{"formula": "Rh2CuAl5", "sg": "Pm", "xc": "PBEsol", "remark": "without LO-TO splitting", "maximum zone-center phonon frequency (no LO-TO splitting) [cm⁻¹]": 460}
{"formula": "F6InNaSn", "sg": "P312", "case": "under biaxial strain of +1% in the (0001) plane", "xc": "WC", "remark": "without LO-TO splitting", "maximum zone-center phonon frequency (no LO-TO splitting) [cm⁻¹]": 500}
{"formula": "Cu3Sn", "sg": "P6_3/mmc", "case": "under biaxial strain of -1% in the (0001) plane", "xc": "r2SCAN", "remark": "without LO-TO splitting", "maximum zone-center phonon frequency (no LO-TO splitting) [cm⁻¹]": 223}
{"formula": "Ag2Mg2P4Sr3", "sg": "P-3m1", "xc": "PET-OMAD-S (machine-learned potential)", "remark": "without LO-TO splitting", "maximum zone-center phonon frequency (no LO-TO splitting) [cm⁻¹]": 323}